DFT results

Q: What does GAM give for a neutral vacancy on the Pd sublattice (V_Pd) (next to 3 Ag, 6 Pd and 5 Sc) in Sc3Pd4Ag [R-3m] (32-atom cell, from the pure elements) (remark: doubtful: it includes the strain energy of another functional's geometry)?
A: The defect formation energy is 1.87 eV.